{"compound": "SrY2Sc2HfO6(O2)3", "space_group": "Cm", "method": "r²SCAN", "computed energy band gap [eV]": 3.81}
{"compound": "Mo3AlB8(10-11)", "space_group": "P6/mmm", "method": "r²SCAN", "work function Φ [eV]": 4.62}